{"compound": "LaHg3Al", "space_group": "I4mm, #107", "method": "DFT-PBEsol", "lowest zone-centre optic mode frequency (negative when imaginary) [cm^-1]": 33.84}